MACE-MPA-0 (machine-learned potential) predicts that a neutral Ni-on-Al antisite (6-fold site) in δ-Al3Ni2 (P-3m1) (30-atom cell, Ni-rich) has a formation energy E_f of 0.37 eV.

RPBE gives a V_{Si}⁰ center in NiSi (Pmmn) (32-atom cell, Ni-rich) (remark: doubtful: it includes the strain energy of another functional's geometry) a formation energy E_f of 0.06 eV.